Crystal & Space group & Case & Method & Remark & Result \\
\hline
Na$_{2}$PdC$_{2}$ (sodium palladium carbide) & P$\bar{3}$m1, no. 164 & substitutional arsenic on the carbon site, 1 in 12 & GGA-PBEsol & doubtful & substitution energy E$_{sub}$ 1.76 eV \\
In2Ga2AlP5 & R3m & (11-20) surface, 7.9 Å film & HSEsol & - & EA 3.88 eV \\
CdZn & P-6m2 & (11-20) surface, 7.3 Å film & GGA-PBE & - & nearest-neighbor distance averaged over all atoms 2.759 Å; extent of the slab's atomic coordinates along the surface normal 6.525 Å; shortest interatomic contact 2.667 Å \\
PdNi$_{3}$SiGe$_{3}$ & Pm, no. 6 & - & PET-OMat-S (machine-learned potential) & - & modulus of rigidity (Hill average) 50.39 GPa; E$_{VRH}$ 134.4 GPa; highest zone-center phonon frequency of the computed cell 362.1 cm-1; formation energy referenced to the P21/m phases of Pd$_{4}$SiGe$_{3}$ and Ni$_{4}$SiGe$_{3}$ 18.59 meV/atom; ν$_{VRH}$ 0.334; longitudinal sound speed in the polycrystalline material 5.087 km s⁻¹ \\
CuPt-ordered InAs$_{0.5}$Sb$_{0.5}$ & - & substitutional selenium on the antimony site, 1 in 7 & r²SCAN & - & average DOS within approximately ±0.4 eV of the Fermi level 0.141 states/eV per atom \\
MoWS$_{3}$Se & P3m1, no. 156 & - & PBE+D3(BJ) & - & lattice parameter along the a axis 3.181 Å; c-axis length 12.28 Å \\
Ti-Mo-Al compound TiMoAl$_{6}$ & C2/m, no. 12 & - & EAM (force field) & doubtful: it relaxed to a cell whose proportions differ from the given one's by over 8% & atomic volume 17.0 A^3/atom \\
Cu2O & Pn-3m & Cl substituting for O, 1 in 8 & GGA-PBE & doubtful & ⟨d$_{NN}$⟩ (dopant site, 4-fold coordination) 2.230 Å \\
ordered Sn$_{0.5}$Si$_{0.5}$ & Cmc2$_{1}$, no. 36 & - & optB88-vdW & - & atomic volume 28.1 A^3/atom \\
ZrSn3S8 & C2/m & - & LDA & doubtful: it includes the strain energy of another functional's geometry & ΔH$_{f}$ -0.76 eV per atom \\
BiSbTe$_{3}$ & P2$_{1}$/m, no. 11 & - & PBE+D3(BJ) & - & lattice parameter along the a axis 7.499 Å; unit cell dimension b 4.326 Å; c-axis length 10.30 Å; mass per unit volume 7.308 g cm⁻³; nearest-neighbor distance averaged over all atoms 3.034 Å; lattice parameter β (conventional cell) 104.0 degrees \\
NiAs-type chromium monotelluride & - & (11$\bar{2}$0)-oriented surface, 6.1 Å film & GGA-PBEsol & - & work function 4.34 eV \\
Zn$_{3}$S$_{2}$Se & Imm2, no. 44 & (100)-oriented surface, 7.6 Å film & PBEsol+U & doubtful: it includes the strain energy of another functional's geometry & γ$_{surf}$ 0.50 J/m2 \\
NbIrSi & Pnma & (001) surface, 10.9 Å film & GGA-PBEsol & - & calculated bandgap energy 0.00 eV \\
ordered Ga$_{0.75}$Al$_{0.25}$As & P3m1, no. 156 & (11$\bar{2}$0)-oriented surface, 10.0 Å film & GGA-PBE & - & EA 3.90 eV \\
B$_{3}$N$_{2}$P & R32, no. 155 & substitutional carbon on the nitrogen site (site 2 of 2), 1 in 12 & PBE+D3(BJ) & doubtful: the moment doesn't fit the electron count, so bands are partly filled on this k-mesh & M$_{tot}$ per cell 0.556 μ_B; max. atomic spin moment m$_{s}$ 0.124 μ_B \\